Simulation summary

The reaction MoCl5 → MoCl4* + Cl* at a full inhibitor layer of trichloro(propyl)silane (bound by Si(nPr)Cl3 + H* → SiC3H7Cl2* + HCl; 2.7 per nm²), less one molecule per cell, on OH-terminated amorphous Al2O3 (7.2 OH nm⁻²) (1.11 nm² cell) was studied in r2SCAN+rVV10 (remark: one patch of a glass that a learned potential made; the slab has a lower form), where its Bader charge of the reacting Al atom at the transition state equals 2.59 e, its Bader charge of the reacting O atom at the transition state equals -1.35 e, its Bader charge of the reacting Mo atom at the transition state equals 2.12 e and its Bader charge of the reacting Cl atom at the transition state equals -0.70 e.